Calculated properties

## Sn8As6SeS in Immm
DFT-LDA results
remark: doubtful: it includes the strain energy of another functional's geometry
energy relative to the composition-weighted average of Sn4As3S and Sn4As3Se in their Cmmm forms: 0.999 meV atom⁻¹